DFT results

Within B2GP-PLYP-D3(BJ)//ωB97X-D3(BJ), the gas-phase dissociative ionization e⁻ + InCl3(PMe3) → InCl2(PMe3)⁺ + Cl + 2 e⁻ (remark: not checked against measurements) is found to have a thermochemical threshold energy at 0 K of 10.33 eV.
AlH(CH3)Cl adsorbed on Al-terminated γ-TiAl(110) was studied in detailed balance with unit sticking on optB88-vdW//rev-vdW-DF2 (remark: the same calculation in rev-vdW-DF2 missed its lab check on binding energies), where its log10 of the desorption rate constant in s⁻¹ (200 °C) equals -0.5, its log10 of the desorption rate constant in s⁻¹ (300 °C) equals 2.6 and its log10 of the desorption rate constant in s⁻¹ (400 °C) equals 4.8.
Within r²SCAN+rVV10, the reaction Zr-O + H2 → Zr-H + H-O of one molecule with one Zr-O bond in vitreous ZrO<sub>2</sub> (before the molecule arrives at one representative 2.12 Å Zr–O bond, attacked Zr coordinated by 7 O, leaving O by 3 Zr at 107° and 108° to that bond) (remark: a learned potential made the glass) is found to have a Bader charge of the attacked Zr of 2.68 e and a Bader charge of the leaving O of -1.30 e.
Bis(ethylcyclopentadienyl)ruthenium adsorbed on a full inhibitor layer of aniline (bound by aniline → C6H6N* + ½ H2; 3.4 per nm²), less one molecule per cell, on bare WC(0001), ending in W (surface cell area 0.88 nm²) was studied in transition-state theory on optB88-vdW//r²SCAN+rVV10 (remark: not checked against measurements; crowded by its periodic images; with estimated vibrations), where its Arrhenius activation energy of molecular desorption (250 °C) equals 1.42 eV, its log10 of the rate constant of molecular desorption in s⁻¹ (150 °C) equals 1.3, its log10 of the rate constant of molecular desorption in s⁻¹ (250 °C) equals 4.5 and its log10 of the rate constant of molecular desorption in s⁻¹ (350 °C) equals 6.7.
A C-on-Si substitution next to a C-on-Si substitution in beta-Si<sub>3</sub>N<sub>4</sub> (charge -2, atom: C with 3 N at 1.45 to 1.50 Å and 1 C at 1.54 Å, part of the defect) was studied in PBEsol ΔSCF on r²SCAN geometries (remark: such values missed their lab check), where its core-level C 1s binding-energy shift (relative to C on Si's site at charge 0) equals -2.60 eV.
Within rev-vdW-DF2, outward hydrogen transport at the (111)-oriented aluminum surface (2.0 hydrogen atoms per square nanometer, reaching the best surface site from the best buried site no deeper than 2.15 Å) is found to have an overall barrier (without zero-point energy) of 0.15 eV, a zero-point correction to the barrier of -0.06 eV and a rate prefactor (300 °C) of 1.2e+13 s⁻¹.
Within DFT-LDA, rutile TiO2 with 1 Si for Ti in 8 formula units ((110) film clamped to the lattice of RuO2, space group P1, the ideal rutile cell's axes a ≤ b, single domain at 0 K and fixed strain) (remark: the same calculation in r2SCAN+rVV10 missed its lab check; for one orientation of the dopants; seems to include a switch that may be irreversible; the cell is polar, so this may be a frozen ferroelectric's response; undoped rutile TiO2 comes out much too soft) is found to have a permittivity between fields of ±1 MV/cm (normal to the film) of 117, a polarization induced by 1 MV/cm (normal to the film, in the stiffer sense) of 7.11 μC/cm² and an energy density stored at 1 MV/cm (normal to the film, in the stiffer sense) of 3.32 J/cm³.
A substitutional Al atom in cubic diamond (C) (q = -1, defect density 1×10²⁰ cm⁻³, without phonon-carrier scattering) was studied in HSE06 (partly with r²SCAN force constants) + T-matrix and Boltzmann transport (remark: the same calculation in r2SCAN missed its lab check on dopants that give free carriers), where its mean phonon-defect scattering rate (4 THz) equals 0.26 ns⁻¹, its mean phonon-defect scattering rate (6 THz) equals 1.6 ns⁻¹, its mean phonon-defect scattering rate (8 THz) equals 7.4 ns⁻¹, its mean phonon-defect scattering rate (12 THz) equals 320 ns⁻¹, its mean phonon-defect scattering rate (16 THz) equals 150 ns⁻¹ and its mean phonon-defect scattering rate (24 THz) equals 110 ns⁻¹.
Within r²SCAN-D4//ωB97X-D3(BJ), the gas-phase ion-pair formation e⁻ + GeMeI3 → GeI3⁻ + CH3⁺ + e⁻ (remark: not checked against measurements) is found to have a thermochemical threshold energy at 0 K of 9.17 eV.
dissociative electron capture by gaseous CHFBr<sub>2</sub> to give CHFBr + Br⁻ was studied in ωB97M-V//ωB97X-D3(BJ) (remark: not checked against measurements), where its thermochemical threshold energy at 0 K equals -0.51 eV.
an isolated pair of neutral Pd and Bi atoms (lowest electronic state found, relative to the separate atoms) was studied in scalar-relativistic PBE0 (remark: not checked against measurements; lacks spin-orbit coupling, which matters here), where its interaction energy (2 Å apart) equals 1.717 eV, its interaction energy (2.2 Å apart) equals -0.594 eV and its interaction energy (2.4 Å apart) equals -1.401 eV.
Within rev-vdW-DF2, an ordered monolayer of the amine C12H27N (R-NH2 → RNH2*, R = dodecyl) on uncoated Cu<sub>2</sub>O(111) substrate (4.84 × 10¹⁴ molecules/cm², 3 per cell) (remark: this kind of calculation missed its lab check; a non-stoichiometric surface may be more stable; not every molecule is bonded to the surface; includes a rearrangement of the surface) is found to have a monolayer thickness (from the uncoated surface's top atom to the molecules', not counting H) of 14.5 Å.
Within CCSD(T)//ωB97X-D3(BJ), H atom loss from gaseous PdH<sub>2</sub> to form PdH (remark: not checked against measurements; a species has a lower, rearranged form) is found to have a bond dissociation energy at 0 K of 1.08 eV.
Hf<sub>0.5</sub>Zr<sub>0.5</sub>O<sub>2</sub> with the monoclinic P21/c structure and 6.25% cationic substitution by Ge (film constrained in plane to the (111) net of the polar phase, biaxially strained by -2%, own lowest-energy orientation, alloy modeled by one Hf<sub>15</sub>Zr<sub>15</sub>Ge<sub>2</sub>O<sub>64</sub> SQS) was studied in r²SCAN+rVV10 (remark: the monoclinic phase is strongly distorted), where its mean Born effective charge of Ge equals 4.37 e, its mean Born effective charge of Hf equals 5.17 e, its mean Born effective charge of Zr equals 5.28 e and its mean Born effective charge of O equals -2.59 e.
the reaction AlH2(N(CH3)3)* → AlH2* + N(CH3)3* on Cu(111) was studied in RPBE//rev-vdW-DF2 (remark: this method puts whole depositions too far uphill), where its reaction energy (each species adsorbed separately) equals 0.66 eV.
HfO<sub>2</sub>:(In,Nb) in the polar Pca2₁ phase, on 6.25% and 6.25% of cation sites respectively (zero external stress, single Hf<sub>28</sub>In<sub>2</sub>Nb<sub>2</sub>O<sub>64</sub> SQS cell, concerted ferroelectric switching via tetragonal geometry) was studied in DFT (PBEsol) (remark: not checked against measurements; the tetragonal structure is distorted), where its switching barrier equals 71.6 meV per formula unit, its energy of the reversed state relative to the start, with the dopants left in place equals -1.0 meV per formula unit and its spontaneous polarization (half the charge switched along c) equals 54.3 μC/cm².
gaseous MoCl(OMe) (name: chloro(methoxo)molybdenum) was studied in ωB97M-V//ωB97X-D3(BJ) (remark: not checked against measurements), where its vertical ionization energy equals 7.91 eV, its adiabatic ionization energy equals 7.45 eV, its vertical electron affinity equals 0.97 eV, its adiabatic electron affinity equals 1.41 eV and its anion vertical detachment energy equals 1.96 eV.
HfO<sub>2</sub> in the monoclinic P21/c phase with cation-site fractions of 6.25% Al and 6.25% Sc and a compensating O-site vacancy fraction of 3.12% (σ = 0, single SQS configuration, Hf<sub>28</sub>Al<sub>2</sub>Sc<sub>2</sub>O<sub>62</sub>) was studied in DFT-LDA (remark: not checked against measurements), where its energy relative to the polar Pca21 phase equals -42.9 meV per formula unit.
the technetium–antimony neutral-atom pair in isolation (for the lowest-energy unrestricted determinant found) was studied in scalar-relativistic CCSD(T) (remark: unlike r2SCAN's), where its net number of unpaired spins (1.1 Å apart) equals 0.00, its net number of unpaired spins (1.2 Å apart) equals 0.00, its net number of unpaired spins (2.2 Å apart) equals 2 and its net number of unpaired spins (2.4 Å apart) equals 2.
MoOI<sub>2</sub>* → MoI<sub>2</sub>* + O* on Mo(321) was studied in harmonic transition-state theory on RPBE//rev-vdW-DF2 (remark: the barrier may be far too high, as the path may not begin at the reactant's lowest pose), where its log10 of the backward rate constant in s⁻¹ (300 °C, per site at unit coverages) equals 4.7.
Within LAK on r²SCAN geometries, an O atom (bonded to 3 In; 3.78 Å from the defect) at interstitial H (charge +1; as a hydroxyl; nearest metals In at 2.6 Å, In at 2.6 Å, Ga at 2.8 Å, In at 2.8 Å and In at 3.2 Å) in amorphous indium-gallium oxide (3:1 In:Ga) (remark: such values missed their lab check; a learned potential made the glass; includes a lasting rearrangement of the glass) is found to have a quadrupole coupling C_Q of ¹⁷O of -3.46 MHz.
the gas-phase dissociative electron attachment e⁻ + Zr(MeCp)2(OMe) → Zr(MeCp)2⁻ + OCH3 was studied in ωB97M-V//ωB97X-D3(BJ) (remark: not checked against measurements), where its thermochemical threshold energy at 0 K equals 4.55 eV.
Within r2SCAN meta-GGA, Li migration by the interstitial mechanism in MoSi2 [I4/mmm] (remark: not checked against measurements) is found to have a migration barrier (within the (001) plane) of 2.00 eV and a migration barrier (in all three dimensions) of 3.12 eV.
Within scalar-relativistic PBE0, the niobium–palladium neutral-atom pair in isolation (for the lowest-energy unrestricted determinant found) (remark: unlike r2SCAN's) is found to have a net number of unpaired spins (0.45 Å apart) of 3.
The band of the symmetric C-H stretch of CH2 bonded to C and N (the higher in wavenumber of 2 such; one mode per cell) at the reacting site after the step O-H* + Hf(NEtMe)4 → O-Hf(NEtMe)3* + HNEtMe on OH/H-terminated Si(100)-(2×1) (one of each per dimer, all OH on the same side of the dimer row) (1.2 nm² surface cell) was studied in r²SCAN+rVV10 (remark: the product may have lower forms), where its harmonic wavenumber equals 2959 cm-1, its anharmonic wavenumber (Morse estimate) equals 2825 cm-1 and its harmonic wavenumber with D in place of H equals 2152 cm-1.
Within r²SCAN+rVV10, the reaction MoOF4 → MoOF3* + F* on a-HfO<sub>2</sub> with an OH site density of 6.7 sites/nm² (surface cell area 1.19 nm²) (remark: this method missed its lab check on barriers; a higher saddle may lie on the way; includes a rearrangement of the surface; one patch of a glass that a learned potential made; other bonds change too; the adsorbed molecule has a nearly broken bond) is found to have an activation barrier (from the adsorbed state) of 0.89 eV.
Within PBEsol on HSE06 geometries, the Ga vacancy next to a N-on-O substitution in monoclinic Ga<sub>2</sub>O<sub>3</sub> (charge -1, spin 1/2, on the Ga site with 4 O at a mean 1.84 Å and the O site with 3 Ga at a mean 1.87 Å, about C1 symmetry, nucleus: Ga with 3 O at 1.83 to 1.88 Å and 1 N at 1.93 Å, 1.93 Å from the atom with the most spin) (remark: this charge is never the stable one; the isotropic part lacks core polarization) is found to have an isotropic ⁶⁹Ga hyperfine coupling a of -92.3 MHz and an axial ⁶⁹Ga hyperfine coupling b (A∥ = a + 2b) of 6.24 MHz.
Within DD-r²SCAN, a Ge-on-N substitution in wurtzite AlN (global-minimum configuration found for each charge state) (remark: not checked against measurements) is found to have a transition level above valence band (0/-1) of 3.48 eV, a pressure coefficient of the transition level's height above the valence band (0/-1) of 10 meV/GPa and a pressure coefficient of the transition level's depth below the conduction band (0/-1) of 34 meV/GPa.
A surface O atom (bonded to O and 3 Ti; 0.5 Å below the adsorbate-free surface's top heavy atom; one of 2 alike) beside reacted F2 (split into 2 × F (on Ti)) on bare anatase TiO2(101) (coverage 0.86 per nm²) was studied in r²SCAN ΔSCF on r²SCAN+rVV10 geometries (remark: its lab check passed, but had no case like this; other products may be lower; less sure, as electrons probably drifted into a level that the hole pulls down), where its core-level O 1s binding energy (from the vacuum level of the adsorbate-free surface, calibrated to one measured line) equals 538.02 eV, its core-level O 1s binding-energy shift (relative to the substrate's own line) equals 2.44 eV and its final-state (screening) part of the O 1s shift (relative to the substrate's own line) equals 0.39 eV.
An Al-on-Si substitution in NiSi [Pnma, #62] (MnP-type structure, 96-site supercell) was studied in r2SCAN meta-GGA, where its middle principal value of the elastic dipole tensor equals 1.5 eV and its highest principal value of the elastic dipole tensor equals 2.1 eV.
Within ωB97M-V/SMD//B3LYP-D4, the second transition state in the aqueous cleavage of the Ga-O bond of Ga(OH)2(H2O)-OSi(OH)3 (a cluster model of a silicate of Ga) by HF with H3O⁺ (3 further explicit waters, etchant at 1 mol/L, its parts already together, a path on which the metal first binds the new group; at this point: H transfer) is found to have a Ga-O Wiberg bond order (bond to the leaving group) of 0.41, an intrinsic atomic orbital charge on the central Ga of 1.40 e and an intrinsic atomic orbital charge on the leaving O of -0.94 e.
Zn grown pseudomorphically on Al(111) (3 ML film) was studied in r²SCAN+rVV10, where its work function equals 4.46 eV, its shortest distance from the first layer to substrate Al equals 2.74 Å and its magnitude of the top layer's Hirshfeld spin moment per atom equals 0.00 μB.